First-principles data

PBEsol predicts that Cs6CuAgO2 [P-6m2] has an electron effective mass of 0.56 m_e. PBE predicts that Ti2Nb2CN3 [#139] has an average DOS within approximately ±0.4 eV of the Fermi level of 0.419 states/eV per atom. PBE gives an O dopant on a N site (ON) in w-indium mononitride (1 of 18 replaced) a ΔE_sub of -2.62 eV. LDA gives neutral antisite Se on the W sublattice (SeW) (next to 5 Se and 1 Te) in W2Mo2Se7Te [#6] (24-atom simulation cell) a calculated energy separation between the highest filled and lowest empty states of 0.000 eV. PET-OMat-S (machine-learned potential) gives Li2CuMoWO8 [P1] a bulk modulus B_0 of 79 GPa. LDA predicts that the (11-20) face of Al2PAs [#160] (7.9 Å thick layer) has a CBM depth below vacuum of 4.40 eV. PBEsol predicts that the (111) face of face-centered cubic gold (9.5 Å thick layer) has an average nearest-neighbor distance of 2.895 Å, an extent of the slab's atomic coordinates along the surface normal of 7.095 Å and a minimum nearest-neighbour distance of 2.887 Å. PBEsol gives Re3N [#187] a mean atomic volume of 12.1 Å³/atom.